DFT results

Within DD-PBE0 on HSE06 geometries, vanadium (V, which isn't a vacancy) on Si's site in α-quartz SiO2 (space group P3221) (charge 0, spin 1/2, about C2 symmetry, nucleus: V with 4 O at 1.76 to 1.77 Å, part of the defect and with the most spin) (remark: transition-metal guests' couplings missed their lab check; the orbital term is left out, and may be large) is found to have a ⁵¹V anisotropic hyperfine coupling constant b (A∥ = A_iso + 2b) of -100 MHz.